Simulation summary

WHfSi2O8 [Imm2, No. 44] by HSE06@PBE => calculated direct band gap 1.579 eV